DFT results

[r2SCAN+D3(BJ)] ZrTaSn2S8 (P2/m), using the ZrTaSn2Se8 cell parameters: average nearest-neighbor distance ⟨dNN⟩ = 2.542 Å, mean distance between the sulfur site and the 3 closest atoms = 2.596 Å
[PBEsol+DMFT] CaLaNi2Pb2 (P-3m1): maximum long-time d-shell magnetic moment in the paramagnetic phase = 0.124 μB, largest instantaneous d-shell magnetic moment = 0.989 μB, quasiparticle mass enhancement factor m*/mb = 1.354